With r²SCAN, we obtain for Sc3NbO in Pm-3m a ρ of 4.66 g/cm3, a signed distance to the hull of all other phases (positive above) of 127 meV per atom, a cohesion energy of 5.43 eV per atom and a density of states at the Fermi level of 0.88 per eV per atom.

Calculations on TlGeSe3 in Aea2 with r²SCAN yield a ρ of 5.45 g/cm3, a signed distance to the hull of all other phases (positive above) of 37 meV per atom and a cohesion energy of 3.05 eV per atom.